{"formula": "Ge(111)-Cl surface with 4.8 nm⁻² of additional adsorbed Cl on top of one Cl per top Ge atom", "case": "1.25 nm² supercell", "xc": "r2SCAN+rVV10", "remark": "a rebuilt layer, which a real surface needn't reach; this method missed its lab check on level shifts", "modification-induced vacuum level shift, measured against the potential deep inside the slab [eV]": 0.00}
{"formula": "initially bare β-Si3N4(10-10) surface at an adsorbed H coverage of 4.5 nm⁻²", "case": "1.32 nm² supercell", "xc": "r2SCAN+rVV10", "remark": "a rebuilt layer, which a real surface needn't reach", "modification-induced vacuum level shift, measured against the potential deep inside the slab [eV]": -0.90}
{"formula": "AlN(0001), with three F for every four top Al atoms, after adsorbing 2.0 HF per nm²", "case": "1.00 nm² cell", "xc": "HSE06//r2SCAN+rVV10", "remark": "a rebuilt layer, which a real surface needn't reach; the polar slab has an unscreened field", "modification-induced vacuum level shift, measured against the potential deep inside the slab [eV]": 0.13}